Simulation summary

| compound | space group | system | measured | functional | remark | result |
|---|---|---|---|---|---|---|
| Ga5Al3P4As4 | R3m | - | - | MACE-MPA-0 (machine-learned potential) | - | lowest ω_opt(Γ) (< 0 if imaginary) 34.07 cm⁻¹ |
| MgNiF4 | Cmmm | - | - | GGA-PBEsol | - | lowest ω_opt(Γ) (< 0 if imaginary) 72.45 cm⁻¹ |
| TaNbTe8 | P422, #89 | - | - | GGA-PBEsol | - | lowest ω_opt(Γ) (< 0 if imaginary) 50.20 cm⁻¹ |
| CdCl2-type NiCl2 | - | - | - | rev-vdW-DF2 | - | lowest ω_opt(Γ) (< 0 if imaginary) 168.0 cm⁻¹ |
| hcp Mg | P63/mmc | at 2 GPa | - | GGA-PBE | - | lowest ω_opt(Γ) (< 0 if imaginary) 165.0 cm⁻¹ |
| CdZnSSe | P3m1 | - | - | RPBE | - | lowest ω_opt(Γ) (< 0 if imaginary) 49.12 cm⁻¹ |
| rock-salt ZrN | Fm-3m | -2.4% uniaxial strain along [001], other dimensions held | - | SevenNet-l3i5 (machine-learned potential) | - | lowest ω_opt(Γ) (< 0 if imaginary) 468.8 cm⁻¹ |
| ZrO2 | P42/nmc | +2% biaxial strain in the (001) plane | ZrO2 (tetragonal, P42/nmc): refractive index = 2.05 (film, visible region, approximate); unstrained ZrO2 (phase not stated): size of the birefringence = 0.07; unstrained ZrO2 (tetragonal, P42/nmc): electronic permittivity = 4.9 (average over directions) | GGA-PBE | - | lowest ω_opt(Γ) (< 0 if imaginary) -27.53 cm⁻¹; ⟨ε_∞⟩ 5.534; directionally averaged long-wavelength refractive index 2.352; birefringence (n_e − n_o) -0.207 |
| AlBN2 | P3m1 | - | - | GGA-PBEsol | - | lowest ω_opt(Γ) (< 0 if imaginary) 301.5 cm⁻¹; ⟨ε_∞⟩ 4.941; directionally averaged long-wavelength refractive index 2.223; birefringence (n_e − n_o) 0.007 |
| PbZrO3 | P4mm, #99 | - | - | GGA-PBEsol | - | lowest ω_opt(Γ) (< 0 if imaginary) -57.68 cm⁻¹ |
| W2MoS6 | P3m1, #156 | +3% equibiaxial strain in (0001) | - | GFN1-xTB (tight binding) | doubtful: it relaxed to a cell whose proportions differ from the given one's by over 8% | lowest ω_opt(Γ) (< 0 if imaginary) 19.94 cm⁻¹ |
| In4Te2SeS | P3m1, #156 | - | - | MACE-MPA-0+D3(BJ) (machine-learned potential) | - | lowest ω_opt(Γ) (< 0 if imaginary) 14.93 cm⁻¹ |
| TiO2 | P6222 | - | TiO2 (phase not stated): refractive index = 2.9 (at 488 nm, 298 K); TiO2 (rutile, P42/mnm): electronic permittivity = 7.37 (weighted mean over directions), size of the birefringence = 0.2871 (single crystal, at 589 nm, positive uniaxial) | r²SCAN+D3(BJ) | - | lowest ω_opt(Γ) (< 0 if imaginary) -49.06 cm⁻¹; ⟨ε_∞⟩ 3.391; directionally averaged long-wavelength refractive index 1.841; birefringence (n_e − n_o) 0.033 |
| P2Pb2O7 | Fd-3m, #227 | - | - | SevenNet-0 (machine-learned potential) | - | lowest ω_opt(Γ) (< 0 if imaginary) -456.4 cm⁻¹ |
| SiGe | P-3m1, #164 | -1.2% equibiaxial strain in (0001) | - | PET-OMat-S (machine-learned potential) | - | lowest ω_opt(Γ) (< 0 if imaginary) 56.24 cm⁻¹ |
| Au4InBi | R3 | +3% uniaxial strain along [0001] | - | PET-MAD-S 1.6 (machine-learned potential) | - | lowest ω_opt(Γ) (< 0 if imaginary) -27.02 cm⁻¹ |
| InGaN2 | P3m1, #156 | - | - | MACE-MPA-0+D3(BJ) (machine-learned potential) | - | lowest ω_opt(Γ) (< 0 if imaginary) 98.33 cm⁻¹ |
| C5Ge2Si5 | Pmm2 | - | - | PET-MAD-S 1.6 (machine-learned potential) | - | lowest ω_opt(Γ) (< 0 if imaginary) 88.50 cm⁻¹ |
| ThAl2C | R-3m, #166 | - | - | MACE-MPA-0 (machine-learned potential) | - | lowest ω_opt(Γ) (< 0 if imaginary) -214.3 cm⁻¹ |
| GeSi7 | Pmm2 | - | - | AM05 | - | lowest ω_opt(Γ) (< 0 if imaginary) 104.3 cm⁻¹ |
| PdNiZn2 | Pmmm, #47 | - | - | GGA-PBE | - | lowest ω_opt(Γ) (< 0 if imaginary) 124.8 cm⁻¹ |
| Zn2PBr | - | sheet | - | RPBE | - | lowest ω_opt(Γ) (< 0 if imaginary) 52.93 cm⁻¹ |
| Li2TaOsS6 | R3, #146 | - | - | MACE-MPA-0 (machine-learned potential) | - | lowest ω_opt(Γ) (< 0 if imaginary) 51.90 cm⁻¹ |
| SrCaPI | P4/mmm, #123 | - | - | WC | - | lowest ω_opt(Γ) (< 0 if imaginary) -34.01 cm⁻¹ |